* reduced-density amorphous InGaZnO4 (ρ = 5.53 g cm⁻³), In atom (bonded to 4 O; to 5 O without the defect; 2.06 Å from the defect) at an O vacancy (charge 0; the missing O was bonded to 1 In, 1 Ga and 1 Zn; nearest metals Ga at 1.5 Å, Zn at 1.7 Å, In at 2.1 Å, Ga at 2.8 Å and Ga at 3.3 Å): r²SCAN (remark: not checked against measurements; a learned potential made the glass; with the core hole its sign may differ) ΔE_B(In 1s, initial state) with respect to the pristine-film In average 0.67 eV, initial-state In 1s core-level binding energy shift relative to the same atom in the defect-free structure 0.43 eV